With r2SCAN, we obtain for an O atom (bonded to 1 In, 1 Ga and 1 Zn; 2.73 Å from the defect) at an O vacancy holding one H (charge -1; as H on metal; the missing O was bonded to 1 In, 1 Ga and 2 Zn; nearest metals Zn at 1.8 Å, In at 2.0 Å, Ga at 2.2 Å, Zn at 2.3 Å and In at 3.4 Å) in InGaZnO4 quenched into the amorphous state at 270 K ps⁻¹ (remark: such values missed their lab check; a learned potential made the glass; it may ionize in a larger cell; metals trap two of the electrons, and in HSE06 such forms are almost never as stable as charge +1; includes a lasting rearrangement of the glass) a ¹⁷O quadrupole coupling C_Q (eQV_zz/h) of 5.59 MHz and an EFG tensor asymmetry of 0.26.
Calculations on an N atom (in C8H25HfN4; bonded to 2 C and Hf; one of 2 alike) of reacted Hf(NMe2)4 (turned into C8H25HfN4 (with H from the slab, on Hf and O)) on hydroxylated (001) surface of monoclinic HfO2 with 7.6 bridging OH groups per nm² (coverage 0.95 per nm²) with PBEsol ΔSCF on r2SCAN+rVV10 geometries (remark: not checked against measurements; other products may be lower) yield a core-level shift (CLS) of N 1s referenced to the N atom with 2 C and one Hf as nearest neighbors in an isolated Hf(NMe2)4 molecule of -0.18 eV.
With r2SCAN with semicore states, we obtain for an O atom (bonded to 3 Ga at 1.83 to 2.11 Å) in a-InGaZnO (In:Ga:Zn = 1:3:2) (defect-free, quenched sample 3) (remark: such values missed their lab check; a learned potential made the glass) a ¹⁷O quadrupole coupling C_Q (eQV_zz/h) of 3.75 MHz.
With RPBE//rev-vdW-DF2, we obtain for the reaction Ti(CH3)(Cp)* → Ti(Cp)* + CH3* on Si-terminated C54-TiSi2(111) an E_a from the adsorbed reactant of 0.12 eV.
Calculations on gaseous Co(iPr-amd)⁻ (quartet, anion of: (N,N'-diisopropylacetamidinato)cobalt) with ωB97M-V//ωB97X-D3(BJ) (remark: the doublet is spin-contaminated, so the true gap may differ much; a ground state's spin is unsure) yield an electronic energy of the S = 1/2 state relative to the S = 3/2 state of 0.26 eV.
Calculations on a Hf atom (bonded to 4 N, and to Mo of the surface) of intact adsorbed Hf(NMe2)4 on bare Mo(110) (coverage 0.89 per nm²) with r2SCAN ΔSCF on r2SCAN+rVV10 geometries (remark: its lab check passed, but had no case like this; its calibration, in a metal, may not carry over; less sure for a transition metal in a compound) yield a Hf 4f7/2 BE (vs. E_F, one-point calibration to experiment) of 15.11 eV.
With r2SCAN, we obtain for an O atom (bonded to 1 Ga and 2 Zn at 1.81 to 2.01 Å) in a-Ga-Zn-O (cation ratio Ga:Zn = 2:1) (defect-free, quenched sample 2) (remark: such values missed their lab check; a learned potential made the glass) a ¹⁷O quadrupole coupling C_Q (eQV_zz/h) of 3.34 MHz and an EFG tensor asymmetry of 0.59.
Calculations on the Li–Co pair (neutral atoms, isolated) (lowest electronic state found, relative to the separate atoms) with scalar-relativistic PBE0 (remark: not checked against measurements) yield an interatomic potential energy U(r) at r = 0.3 Å of 706.6 eV, an interatomic potential energy U(r) at r = 0.35 Å of 475.9 eV, an interatomic potential energy U(r) at r = 0.4 Å of 333.0 eV, an interatomic potential energy U(r) at r = 0.45 Å of 241.0 eV, an interatomic potential energy U(r) at r = 0.5 Å of 178.9 eV and an interatomic potential energy U(r) at r = 0.6 Å of 102.8 eV.